With HSE, we obtain for HgZnBeSe3 (Cm) a mean distance from the Zn site to its 4 nearest neighbours of 2.463 Å.